When Mn$_2$IrO$_6$ (space group P2$_1$/c) is calculated with r²SCAN+U, the net moment is 0.56 μB per atom.
When La$_2$FeRhTe$_6$ (space group P$\bar{1}$) is calculated with r²SCAN+rVV10, the net moment is 0.00 μB per atom.
When MgZnBeO$_3$ (space group Cmc2$_1$) is calculated with r²SCAN, the net moment is 0.00 μB per atom.
We ran r²SCAN on Sn4C (space group P21/m) and found that its net moment is 0.01 μB per atom.
When YGa$_3$Ge (space group P$\bar{1}$) is calculated with r²SCAN, the net moment is 0.00 μB per atom.
We ran r²SCAN on LiMnN (space group P4/nmm) and found that its net moment is 0.00 μB per atom.
When VNiC (space group P4$_2$/mmc) is calculated with r²SCAN, the net moment is 0.00 μB per atom.
We ran r²SCAN+rVV10 on W$_2$Au$_3$P$_5$ (space group P2$_1$/m) and found that its net moment is 0.00 μB per atom.
When MgCoSb$_2$ (space group Pnma) is calculated with r²SCAN+rVV10, the net moment is 0.10 μB per atom.
When PdTe$_4$ (space group R$\bar{3}$m) is calculated with r²SCAN+rVV10, the net moment is 0.00 μB per atom.
We ran r²SCAN+rVV10 on Cr$_2$SnSe$_5$ (space group Cmc2$_1$) and found that its net moment is 0.00 μB per atom.
When Cu3AsTe4 (space group Cm) is calculated with r²SCAN+rVV10, the net moment is 0.00 μB per atom.